ScRu2In [Fm-3m]; PBEsol+Gutzwiller; mass enhancement by the Gutzwiller approximation 1.05; electronic heat capacity coefficient γ by the Gutzwiller approximation, per formula unit 11.1 mJ/(mol K²); root-mean-square local moment along one axis by the Gutzwiller approximation, on the most magnetic site 1.39 μB